Simulation summary

| crystal | symmetry | measured | functional | result |
|---|---|---|---|---|
| Mo3CoB3 | Cmcm | - | r2SCAN | ρ$_{calc}$ 8.84 g cm⁻³; atomisation energy per atom 6.23 eV atom⁻¹; density of states at the Fermi level 0.458 per eV per atom |
| NaCuCl$_2$ | R-3m | - | r2SCAN | ρ$_{calc}$ 2.50 g cm⁻³ |
| LiIr$_2$Be | P-6m2 | - | r2SCAN | ρ$_{calc}$ 13.43 g cm⁻³; decomposition energy (negative if stable) 74 meV atom⁻¹; atomisation energy per atom 5.25 eV atom⁻¹; density of states at the Fermi level 0.50 per eV per atom |
| LiZrON | P4/mmm | - | r2SCAN | ρ$_{calc}$ 5.04 g cm⁻³; decomposition energy (negative if stable) 41 meV atom⁻¹; atomisation energy per atom 6.01 eV atom⁻¹ |
| Ti$_2$TaRe | Fm-3m | - | r2SCAN | ρ$_{calc}$ 11.93 g cm⁻³; atomisation energy per atom 6.32 eV atom⁻¹; density of states at the Fermi level 1.15 per eV per atom |
| FeAsS | P2$_1$ | FeAsS (arsenopyrite, P21/c): density 6.162 g/cm³ (X-ray density) | r2SCAN | ρ$_{calc}$ 6.30 g cm⁻³; decomposition energy (negative if stable) 14 meV atom⁻¹; atomisation energy per atom 3.85 eV atom⁻¹ |
| CrB-type SrSi | - | density 3.47 g/cm³ (CrB type (CaSi isotype), single crystal, X-ray density) | r2SCAN+rVV10 | ρ$_{calc}$ 3.51 g cm⁻³; atomisation energy per atom 3.95 eV atom⁻¹; density of states at the Fermi level 0.285 per eV per atom |
| LiAl | Pm-3m | LiAl (δ, cubic, Fd-3m): density 1.725 g/cm³ | r2SCAN | ρ$_{calc}$ 1.84 g cm⁻³; decomposition energy (negative if stable) 108 meV atom⁻¹; atomisation energy per atom 2.67 eV atom⁻¹; density of states at the Fermi level 0.23 per eV per atom |
| K4Sn5 | I4mm | - | r2SCAN | ρ$_{calc}$ 3.28 g cm⁻³; decomposition energy (negative if stable) 138 meV atom⁻¹; atomisation energy per atom 2.39 eV atom⁻¹ |
| AgZn$_7$ | Fm-3m | - | r2SCAN | ρ$_{calc}$ 8.02 g cm⁻³; decomposition energy (negative if stable) 52 meV atom⁻¹; atomisation energy per atom 1.61 eV atom⁻¹; density of states at the Fermi level 0.28 per eV per atom |
| B2 CsCl | - | density 4 g/cm³, cohesive energy 151.3 kcal/mol | r2SCAN+rVV10 | ρ$_{calc}$ 4.10 g cm⁻³; atomisation energy per atom 3.39 eV atom⁻¹ |
| AlB2-type ThAl$_2$ | - | density 6.84 g/cm³ (AlB2 type, powder, experimental density) | r2SCAN+rVV10 | ρ$_{calc}$ 6.80 g cm⁻³; decomposition energy (negative if stable) -56 meV atom⁻¹; atomisation energy per atom 5.10 eV atom⁻¹; density of states at the Fermi level 0.16 per eV per atom |
| Zn2AlSbTe2 | Imm2 | - | r2SCAN+rVV10 | ρ$_{calc}$ 5.19 g cm⁻³; decomposition energy (negative if stable) 17 meV atom⁻¹; atomisation energy per atom 2.90 eV atom⁻¹ |
| CsCu$_2$S$_2$ | Imm2 | - | r2SCAN+rVV10 | ρ$_{calc}$ 4.85 g cm⁻³; decomposition energy (negative if stable) 31 meV atom⁻¹; atomisation energy per atom 3.73 eV atom⁻¹; density of states at the Fermi level 0.45 per eV per atom |
| Y$_2$Ga$_3$ | Cmcm | - | r2SCAN | ρ$_{calc}$ 5.81 g cm⁻³; decomposition energy (negative if stable) 0 meV atom⁻¹; atomisation energy per atom 4.12 eV atom⁻¹; density of states at the Fermi level 0.42 per eV per atom |
| CaGa$_2$As$_2$ | P6$_3$/mmc | CaGa2As2 (trigonal): density 4.793 g/cm³ (200 K, calculated from X-ray cell) | r2SCAN+rVV10 | ρ$_{calc}$ 4.84 g cm⁻³; decomposition energy (negative if stable) -27 meV atom⁻¹; atomisation energy per atom 3.66 eV atom⁻¹ |
| Tl$_2$BaTe$_2$ | R-3m | - | r2SCAN+rVV10 | ρ$_{calc}$ 6.97 g cm⁻³; atomisation energy per atom 3.42 eV atom⁻¹ |
| CaAu4Zn2 | I4/mmm | - | r2SCAN+rVV10 | ρ$_{calc}$ 12.67 g cm⁻³; decomposition energy (negative if stable) -9 meV atom⁻¹; atomisation energy per atom 3.46 eV atom⁻¹; density of states at the Fermi level 0.29 per eV per atom |
| Ti(SeO$_3$)$_2$ | P2$_1$/c | - | r2SCAN | ρ$_{calc}$ 3.94 g cm⁻³; decomposition energy (negative if stable) -55 meV atom⁻¹; atomisation energy per atom 4.61 eV atom⁻¹ |
| RbNbOCl$_4$ | C2 | - | r2SCAN+rVV10 | ρ$_{calc}$ 3.25 g cm⁻³; decomposition energy (negative if stable) 2 meV atom⁻¹; atomisation energy per atom 4.36 eV atom⁻¹ |
| RbCaH3 | Pm-3m | - | r2SCAN+rVV10 | ρ$_{calc}$ 2.36 g cm⁻³; decomposition energy (negative if stable) 13 meV atom⁻¹; atomisation energy per atom 2.53 eV atom⁻¹ |
| Tl2Te3 | C2/c | Tl2Te3 (monoclinic, Cc): density 7.988 g/cm³ (X-ray density, X-ray diffraction) | r2SCAN | ρ$_{calc}$ 7.55 g cm⁻³; decomposition energy (negative if stable) -6 meV atom⁻¹; atomisation energy per atom 2.43 eV atom⁻¹ |
| BaSnN2 | P63/mmc | - | r2SCAN | ρ$_{calc}$ 7.53 g cm⁻³; decomposition energy (negative if stable) 265 meV atom⁻¹; atomisation energy per atom 3.97 eV atom⁻¹ |
| inverse spinel Zn$_2$SnO$_4$ | P4$_1$22 | Zn2SnO4 (spinel, Fd-3m): density 6.393 g/cm³ (X-ray density) | r2SCAN | ρ$_{calc}$ 6.42 g cm⁻³; decomposition energy (negative if stable) 8 meV atom⁻¹; atomisation energy per atom 4.24 eV atom⁻¹ |
| TeBr$_2$ | Cmcm | TeBr2 (phase not stated): density 5.24 g/cm³ | r2SCAN+D4 | ρ$_{calc}$ 4.76 g cm⁻³; decomposition energy (negative if stable) 151 meV atom⁻¹ |
| Pb$_2$(BO$_3$)F | P1 | - | r2SCAN | ρ$_{calc}$ 7.43 g cm⁻³; decomposition energy (negative if stable) 45 meV atom⁻¹ |
| AgGaSiSe4 | I-4 | AgGaSiSe4 (orthorhombic): density 5.003 g/cm³ (180 K, calculated from X-ray cell) | r2SCAN | ρ$_{calc}$ 4.98 g cm⁻³; atomisation energy per atom 3.46 eV atom⁻¹ |
| LiGaO$_2$ | I-42d | LiGaO2 (phase not stated): density 4187 kg/m³ (single crystal, orthorhombic 2mm) | r2SCAN | ρ$_{calc}$ 4.21 g cm⁻³; decomposition energy (negative if stable) 17 meV atom⁻¹; atomisation energy per atom 4.72 eV atom⁻¹ |
| CuSe$_2$Cl | P2$_1$/c | - | r2SCAN+rVV10 | ρ$_{calc}$ 4.58 g cm⁻³; decomposition energy (negative if stable) -24 meV atom⁻¹; atomisation energy per atom 3.09 eV atom⁻¹ |
| ThTe2S | P21/m | - | r2SCAN+rVV10 | ρ$_{calc}$ 6.88 g cm⁻³; decomposition energy (negative if stable) 67 meV atom⁻¹; atomisation energy per atom 5.04 eV atom⁻¹ |
| KNO3 | C2/c | KNO3 (Pnma): cohesive energy 1804.1 kJ/mol (298 K); KNO3 (niter, orthorhombic, Pnma): density 2.104 g/cm³ (299 K, X-ray cell volume) | r2SCAN | ρ$_{calc}$ 2.15 g cm⁻³; decomposition energy (negative if stable) 17 meV atom⁻¹; atomisation energy per atom 3.87 eV atom⁻¹ |
| Na$_2$O$_2$ | P4/mbm | Na2O2 (hexagonal, P-62m): density 2.6 g/cm³ | r2SCAN+rVV10 | ρ$_{calc}$ 2.48 g cm⁻³; decomposition energy (negative if stable) 65 meV atom⁻¹; atomisation energy per atom 3.16 eV atom⁻¹ |